{"compound": "YRh2B2C", "space_group": "I4/mmm", "system": "(100) surface, 7.5 Å film", "method": "r²SCAN+SOC", "γ_surf [J m⁻²]": 2.02}
{"compound": "Pb₃SnSe₄ (110)", "space_group": "P4/mmm", "system": "15.1 Å thick film", "method": "LDA", "ionization potential [eV]": 4.50}
{"compound": "V5RuFe4", "space_group": "P4/mmm", "method": "r2SCAN", "remark": "doubtful", "B0 [GPa]": 131}
{"compound": "HfNbZn₂", "space_group": "P4/mmm", "system": "hafnium-site scandium (Sc_Hf), 1/8 substitution", "method": "PBEsol", "substitution energy E_sub [eV]": -0.05}